Computed values

r2SCAN run on CaSnN2 [P63/mmc] finished: net magnetic moment = 0.0 μB/atom
r2SCAN, for the best-conducting or the mean polarisation run on PdCu₄Al₂ [R3̄m] (remark: above a zero of ε1 at 2.62 eV that is too damped to count) finished: energy of the lowest plasmon for the best-conducting or the mean polarisation = 15.92 eV
r2SCAN+rVV10 run on CaGa₂P₂ [P6₃/mmc] finished: static dielectric constant = 16
r2SCAN+rVV10 run on ZrGeSb [P4/nmm] finished: density = 7.53 g/cm³, energy above competing phases = -15 meV/atom, cohesive energy = 4.94 eV/atom, states at Fermi level = 0.31 per eV per atom
r2SCAN run on Cu₂BeAl [Fm3̄m] finished: density = 5.99 g/cm³, energy above competing phases = 51 meV/atom, cohesive energy = 3.95 eV/atom, states at Fermi level = 0.18 per eV per atom
r2SCAN+rVV10 run on Rb₃In₈ [I4/mmm] finished: formation energy = -0.2 eV/atom
r2SCAN run on Ba₇Ir₁₂B₁₂ [R3̄m] (remark: the magnetic order is undecided) finished: largest atomic moment = 0.02 μB, magnetisation = 0.02 T, size of the spin polarisation at Fermi level = 3 %
phonons alone in r2SCAN, at 300 K run on B2 MgAg [Pm3̄m] finished: mean free path of electrons at 300 K in r2SCAN = 26.0 nm
PBEsol run on BaPdBi [P-6m2] finished: phonon-limited resistivity at 300 K along the best direction = 42.28 μΩ cm, ratio of the highest to the lowest resistivity by direction = 6.80, phonon-limited resistivity at 77 K by Ziman's formula = 13.96 μΩ cm, rise of the phonon-limited resistivity with temperature at 300 K = 0.34 % per K, Drude lifetime of the electrons at 300 K = 5.3 fs, plasma energy in PBEsol = 3.95 eV
r2SCAN run on Si2ON2 [Cmc21] finished: shear modulus = 102 GPa, Young's modulus = 244 GPa; vs measured: shear modulus = 100 GPa (ceramic, 99.6% dense), Young's modulus = 220 GPa (ceramic, hot-pressed)
r2SCAN+rVV10 run on Ca₃Pt₂AuAs₃ [P6̄m2], wavelength: 633, thickness: 10 finished: chroma C* = 6, share of sunlight that a flat surface absorbs = 53 %, transmittance of daylight through a film 10 nm thick = 42 %, width of the hyperbolic range of photon energy = 0.11 eV, contrast of the reflectance between polarisations at 633 nm = 6 points
PBEsol run on Li2PtGe [F-43m] finished: logarithmic mean energy of the phonons that couple = 11.9 meV, London penetration depth without defects = 33 nm, coherence length without defects = 646 nm, spread of the superconducting gap over the Fermi surface = 20 %, product of λ and the phonons' mean square energy = 231 meV²